Calculated properties

- orthorhombic Bi<sub>5</sub>Sn<sub>2</sub>Hf<sub>4</sub>Sb [Fmm2]: r2SCAN ΔH<sub>f</sub> -0.2 eV per atom
- tetragonal Bi<sub>2</sub>CdMgK<sub>2</sub> [P-4m2]: r2SCAN ΔH<sub>f</sub> -0.5 eV per atom
- monoclinic Ga<sub>2</sub>Al<sub>3</sub>NPAs<sub>3</sub> [Cm]: r2SCAN+D3(BJ)-ATM ΔH<sub>f</sub> -0.5 eV per atom
- triclinic MgCaLi<sub>2</sub>Br<sub>4</sub>Cl<sub>2</sub> [P1]: PBEsol ΔH<sub>f</sub> -1.9 eV per atom
- Hf2In [P63/mmc]: revTPSS (remark: doubtful: it includes the strain energy of another functional's geometry) ΔH<sub>f</sub> -0.2 eV per atom
- tetragonal SnIrSr [P4/nmm]: HSE06 ΔH<sub>f</sub> -0.5 eV per atom
- Ag3SeF [R3]: r2SCAN ΔH<sub>f</sub> -0.5 eV per atom
- Mo2RuAl [P4mm]: optB88-vdW (remark: doubtful: it includes the strain energy of another functional's geometry) ΔH<sub>f</sub> -0.1 eV per atom
- tetragonal RaLi<sub>2</sub>SiSe<sub>4</sub> [I-42m]: PET-MAD-S 1.6 (machine-learned potential) ΔH<sub>f</sub> -1.3 eV per atom
- tetragonal Ag<sub>2</sub>Ba<sub>2</sub>SeTeBr<sub>2</sub> [P4mm]: SCAN (remark: doubtful: it includes the strain energy of another functional's geometry) ΔH<sub>f</sub> -1.5 eV per atom
- tetragonal LiBa<sub>2</sub> [I4/mcm]: HSE06 ΔH<sub>f</sub> 0.0 eV per atom
- cubic NaRbO [F-43m]: LDA ΔH<sub>f</sub> -1.1 eV per atom
- orthorhombic AuBa<sub>2</sub> [Cmce]: PET-MAD-S 1.6 (machine-learned potential) ΔH<sub>f</sub> -0.5 eV per atom
- orthorhombic strontium disulfide [Immm]: WC ΔH<sub>f</sub> -1.5 eV per atom
- rhombohedral TiCaLa<sub>2</sub>O<sub>6</sub> [R-3]: r2SCAN ΔH<sub>f</sub> -3.6 eV per atom
- rhombohedral Ta<sub>5</sub>TiC<sub>3</sub> [R3]: HSE06 ΔH<sub>f</sub> -0.8 eV per atom
- orthorhombic Li<sub>3</sub>HF<sub>2</sub> [Immm]: HSE06 (remark: doubtful: it includes the strain energy of another functional's geometry) ΔH<sub>f</sub> -2.2 eV per atom
- orthorhombic Mo<sub>2</sub>HfN [Cmmm]: r2SCAN ΔH<sub>f</sub> -0.5 eV per atom
- cubic Fe<sub>3</sub>Ge [Pm-3n]: LDA (remark: doubtful: it includes the strain energy of another functional's geometry) ΔH<sub>f</sub> -0.1 eV per atom
- Cd2Zn3Te5 [I-4m2]: r2SCAN+rVV10 (remark: doubtful: it includes the strain energy of another functional's geometry) ΔH<sub>f</sub> -0.5 eV per atom
- ScAsS4 [P-1]: r2SCAN+D3(BJ)-ATM ΔH<sub>f</sub> -1.0 eV per atom
- PbPtO4 [Cmmm]: HSE06 (remark: doubtful: it includes the strain energy of another functional's geometry) ΔH<sub>f</sub> -0.6 eV per atom
- Ti4P5 [I4/m]: AM05 (remark: doubtful: it includes the strain energy of another functional's geometry) ΔH<sub>f</sub> -0.9 eV per atom
- tetragonal CuZn<sub>4</sub> [I4/mmm]: MACE-MPA-0 (machine-learned potential) ΔH<sub>f</sub> 0.0 eV per atom